Computed values

Task: estimate the GGA-PBEsol result for Sn7C (#115).
Answer: density of states within about 0.4 eV of the Fermi energy 0.280 states/eV per atom

Task: estimate the r2SCAN+rVV10 result for neutral Se on the Te site (site 3 of 3) in WMo3Se5Te3 (#6) (periodic cell with 24 atoms).
Answer: average outward displacement of the defect's nearest neighbors -0.044 Å and largest host-atom relaxation distance 0.045 Å

Q: What does r²SCAN give for the (100) surface of tetragonal BaO2 (slab thickness = 3.8 Å)?
A: The surface formation energy is 0.8 J m-2.

Task: estimate the BEEF-vdW result for a neutral Ag interstitial in Fr2AgAuCl6 (I4/mmm) (30-atom cell, from the pure elements) (remark: doubtful: it includes the strain energy of another functional's geometry).
Answer: ΔEf 0.9 eV

Q: What does BEEF-vdW give for the (11-20) surface of Ga3AlPSb3 (P3m1) (10.5 Å film)?
A: The calculated bandgap energy is 0.9 eV.

Q: What does r2SCAN+rVV10 give for neutral Sr on the Si site in SrSiO3 (#221) (periodic cell with 40 atoms)?
A: The maximum local spin moment is 0.109 μB.

Task: estimate the MS-B86bl result for the (100) surface of LaRhPdSi2 (#119) (slab thickness = 8.3 Å).
Answer: work function 3.8 eV

Task: estimate the GGA-PBEsol result for Mg2La3Au3Sn (#38).
Answer: bulk elastic modulus 71 GPa

Q: What does MS2 give for TiTa2V3C3 (#156)?
A: The enthalpy of formation is -0.5 eV per atom.

Task: estimate the MS-PBEl result for a 2D sheet of Hf2SSe3 (#10) (1 monolayer).
Answer: ionisation energy 5.7 eV

Q: What does LDA give for the (110) surface of YTaO4 (#109) (slab thickness = 9.8 Å)?
A: The electron affinity is 3.6 eV.

Q: What does PBEsol+DMFT give for the (10-10) surface of rhombohedral Ni3Se2 (slab thickness = 5.1 Å)?
A: The largest long-lived d-shell local moment in the paramagnetic state is 0.277 μB, the largest instantaneous d-shell magnetic moment is 1.046 μB and the quasi-particle mass in units of the bare band mass is 1.865.

Task: estimate the HSE result for Fe2Co3Ir7 (#65).
Answer: net spin moment 1.2 μ_B/atom

Task: estimate the r²SCAN result for a neutral missing Pt atom (4-fold site) in Y2MnPt3Si4 (#115) (periodic cell with 30 atoms).
Answer: average outward displacement of the defect's nearest neighbors 0.009 Å and largest host-atom relaxation distance 0.120 Å

Task: estimate the GGA-PBEsol result for NaHS (Pmc21).
Answer: median of the optical transition energies 7.447 eV

Task: estimate the MS-PBEl result for a neutral missing Ti atom (site 2 of 2) in HfTi2VSi8 (#1) (relative to the pure elements, supercell of 36 atoms) (remark: doubtful: it includes the strain energy of another functional's geometry).
Answer: ΔEf 2.2 eV

Task: estimate the MN15-L result for a Hf-for-Al substitution in MoSi2-type Cr2Al (1/9 substitution).
Answer: density of states within about 0.4 eV of the Fermi energy 0.693 states/eV per atom

Task: estimate the r²SCAN result for neutral Ni on the Hf site in HfTiNi2Ge4 (#99) (periodic cell with 32 atoms).
Answer: average outward displacement of the defect's nearest neighbors -0.027 Å and largest host-atom relaxation distance 0.089 Å

Q: What does GGA-PBEsol give for a neutral missing La atom in LaRuGe3 (#107) (relative to the pure elements, supercell of 25 atoms)?
A: The ΔEf is 5.0 eV.

Q: What does HSE give for the (11-20) surface of GaAlAs2 (#164) (slab thickness = 5.6 Å)?
A: The calculated bandgap energy is 0.0 eV.

Task: estimate the MS1 result for a neutral missing Se atom (site 1 of 2) in a sheet of HBiSe2O6 (periodic cell with 30 atoms).
Answer: total spin magnetic moment of the cell 2 μB and maximum local spin moment 0.823 μB

Task: estimate the r2SCAN+rVV10 result for a Sn-for-vanadium substitution in MgCo2V2O8 (#12) (1/4 substitution) (remark: doubtful: it includes the strain energy of another functional's geometry).
Answer: ΔE_sub 4.5 eV

Q: What does SCAN+rVV10 give for a P-for-Pb substitution (site 1 of 2) in Pb3O4 (#55) (1/12 substitution) (remark: doubtful)?
A: The total spin magnetic moment of the cell is 0.333 μB and the maximum local spin moment is 0.079 μB.

Task: estimate the HSE result for a neutral Rh vacancy in Zr3Fe2Rh (P4/mmm) (24-atom cell).
Answer: density of states within about 0.4 eV of the Fermi energy 0.554 states/eV per atom, spin polarization around the Fermi energy -1.85 %, total spin magnetic moment of the cell 9.742 μB and maximum local spin moment 2.639 μB